BuSH adsorbed on Si0.5Ge0.5(100)-(2×1), with one H on each dimer atom, coverage 0.82 per nm², intact by r²SCAN+rVV10 (remark: one random arrangement of the alloy) → minimum nonbonded S(ads)···Ge(surf) distance 3.75 Å